DFT results

- tantalum niobium oxide (TaNb$_3$O$_{10}$) (space group Pm): DFT-PBE average distance between Ta and its 5 nearest neighbours 1.938 Å, average distance between Nb and its 5 nearest neighbours 1.939 Å